[r2SCAN] Na atom dissolved interstitially in amorphous W39Si23N38, largest-void insertion with ionic relaxation, mean of the per-site values (remark: a learned potential made the glass): net Bader charge on Na in the relaxed resting position = 0.83 e, Bader atomic volume of Na in the relaxed resting position = 7.5 Å^3, μ(Na) at the equilibrium site = 0 μ_B, d_NN of Na at its relaxed site = 2.22 Å
[r2SCAN] TiC in Fm-3m, Na_i diffusion: QTAIM (Bader) net atomic charge of Na at the saddle point = 0.71 e, local magnetic moment on Na in the transition state = 0 μ_B, relaxation volume at the saddle point = 19.3 Å^3, nearest sodium-carbon distance at the transition state = 1.96 Å, nearest sodium-titanium distance at the transition state = 2.13 Å
[r2SCAN] W2C in P-31m, sodium diffusing by the vacancy mechanism, on the W sublattice, in a pair with one W vacancy: QTAIM (Bader) net atomic charge of Na at the saddle point = 0.78 e, local magnetic moment on Na in the transition state = 0 μ_B, relaxation volume at the saddle point = -4.0 Å^3, nearest sodium-carbon distance at the transition state = 2.20 Å, nearest sodium-tungsten distance at the transition state = 2.85 Å
[r2SCAN] Na atom dissolved interstitially in amorphous GeS2, net charge +1, mean of the cells (remark: a learned potential made the glass): atoms-in-molecules charge of Na at the migration TS = 0.89 e, transition-state total magnetic moment for migration = 0.0 μ_B, d_min(Na–X), X = any atom, migration saddle point = 2.68 Å, saddle-point strain energy of the amorphous network during migration = 0.06 eV